Calculated properties

## cubic AlAs8Ga7 [F-43m], germanium-on-arsenic substitution (GeAs), ordered alloy, 16e Wyckoff site, 4-fold Ga coordination, average bond length 2.46 Å
HSE06 results
shortest Ge–Ga separation, defect charge 0: 2.41 Å
displacement of Ge from the lattice site in charge state 0: 0.03 Å

## a-GaZnO (Ga:Zn = 5:1), O atom (bonded to 3 Ga; 3.62 Å from the defect) at interstitial H (charge +1; as a hydroxyl; nearest metals Ga at 2.3 Å, Zn at 2.4 Å, Zn at 2.8 Å, Ga at 3.0 Å and Ga at 3.3 Å)
r2SCAN results
remark: such values missed their lab check; a learned potential made the glass
¹⁷O quadrupolar coupling constant C_Q: 6.59 MHz
quadrupolar asymmetry: 0.33

## Pt(CH2CHCH2)2 + AlH3 → PtH(CH2CHCH2) + AlH2(CH2CHCH2) (gas-phase ligand exchange)
ωB97M-V//ωB97X-D3(BJ) results
remark: not checked against measurements
H(products) − H(reactants) at 298 K: 82.4 kJ/mol
ΔG of reaction at 100 °C and 1 bar: 61.7 kJ/mol
ΔG of reaction at 200 °C and 1 bar: 56.0 kJ/mol
ΔG of reaction at 300 °C and 1 bar: 50.3 kJ/mol
ΔG of reaction at 400 °C and 1 bar: 44.6 kJ/mol

## calcium- and titanium-codoped wurtzite AlN, with 16.7% and 16.7% of cation sites occupied, respectively, film orientation (0001), +2% biaxial strain, Al32Ca8Ti8N48 simulation cell, one quasi-random structure
LDA results
remark: the same calculation in HSE06 missed its lab check
theoretical band-gap energy (counting any defect levels): 1.34 eV